- [Hf(C2H4NO2)(OH)3(H2O)2](aq), distorted pentagonal bipyramidal, singlet, ligand bound by 1 O on N and 1 carbonyl O, protonated at amide N; ligand, in any protonation state: acetohydroxamate: ωB97M-V/SMD//B3LYP-D4 with no outer waters Wiberg bond order from Hf to the ligand's O on N 0.48, Wiberg bond order from Hf to the ligand's carbonyl O 0.38, smallest WBI between Hf and coordinated OH⁻ 0.68, max Wiberg BO for Hf–hydroxo bonds 0.79, minimum Hf–water Wiberg bond order 0.28, maximum Hf–OH₂ Wiberg bond index 0.30